First-principles data

formula; symmetry; method; lattice constant a [Å]
Co3La8Rh2; No. 221; PBE; 7.043